Formula & Space group & System & experiment & Functional & Result \\
\hline
SiGe & Imm2 & - & Si0.5Ge0.5 (alloy, amorphous): optical gap 1.43 eV (film, hydrogenated a-Si,Ge:H, about 50 at.% Ge, magnetron sputtered, Tauc plot) & HSE06@PBE & calculated band gap E$_{g}$ 1.01 eV \\
trigonal Al$_{3}$PAs$_{2}$ & P3m1 & Te replacing P (Te$_{\mathrm{P}}$), under +1.2% of biaxial strain in the (0001) plane ({111} on the underlying cubic axes), 1 in 4 & - & PBE0 & calculated maximum gap around the Fermi energy 1.486 eV; calculated highest occupied to lowest unoccupied eigenvalue gap 0.000 eV \\
monoclinic Pb$_{2}$SnS$_{2}$Se & C2 & - & - & GGA-PBEsol & volume per atom 25.9 Å3/atom \\
trigonal NaCuCl$_{2}$ (sodium copper chloride) & P3m1 & (11$\bar{2}$0) surface plane, 8.1 Å film & - & GGA-PBE & calculated direct gap E$_{g}$,dir 2.056 eV \\